Computed values

r2SCAN meta-GGA gives carbon in an interstitial position (Cᵢ) in Pt₂Si (I4/mmm, no. 139) a single-atom carbon binding energy in the host of -4.09 eV, a relaxation volume of one C interstitial of 15.2 Å3 and a change in total cell magnetisation on addition of one carbon atom of 0.00 Bohr magnetons.

r2SCAN meta-GGA gives carbon in an interstitial position (Cᵢ) in Pd₅Ge₂ (C2/c, no. 15) a single-atom carbon binding energy in the host of -2.25 eV, a relaxation volume of one C interstitial of 9.0 Å3 and a change in total cell magnetisation on addition of one carbon atom of 0.00 Bohr magnetons.

r2SCAN meta-GGA predicts that carbon in an interstitial position (Cᵢ) in HfZr₄O (C2/c, no. 15) has a single-atom carbon binding energy in the host of 2.02 eV, a relaxation volume of one C interstitial of 5.1 Å3 and a change in total cell magnetisation on addition of one carbon atom of 0.00 Bohr magnetons.

r2SCAN meta-GGA predicts that carbon in an interstitial position (Cᵢ) in ScNi₃As₂ (C2/m, no. 12) has a single-atom carbon binding energy in the host of -1.88 eV, a relaxation volume of one C interstitial of 9.9 Å3 and a change in total cell magnetisation on addition of one carbon atom of 0.45 Bohr magnetons.

r2SCAN meta-GGA gives carbon in an interstitial position (Cᵢ) in C40 NbSi₂ a single-atom carbon binding energy in the host of -3.01 eV, a relaxation volume of one C interstitial of 3.1 Å3 and a change in total cell magnetisation on addition of one carbon atom of 0.00 Bohr magnetons.

r2SCAN meta-GGA predicts that carbon in an interstitial position (Cᵢ) in NbNi₉Sn₂ (P4/mmm, no. 123) has a single-atom carbon binding energy in the host of -0.86 eV, a relaxation volume of one C interstitial of 7.8 Å3 and a change in total cell magnetisation on addition of one carbon atom of 0.00 Bohr magnetons.

r2SCAN meta-GGA gives carbon in an interstitial position (Cᵢ) in ordered ZnTe₀.₇₅Se₀.₂₅ (P4̄3m, no. 215) a single-atom carbon binding energy in the host of -4.90 eV, a relaxation volume of one C interstitial of 16.5 Å3 and a change in total cell magnetisation on addition of one carbon atom of 2 Bohr magnetons.

r2SCAN meta-GGA predicts that interstitial carbon (Cᵢ) in HfMoC₂ (R3m, no. 160) has a single-atom carbon binding energy in the host of -3.82 eV, a relaxation volume of one C interstitial of 8.9 Å3 and a change in total cell magnetisation on addition of one carbon atom of 0.00 Bohr magnetons.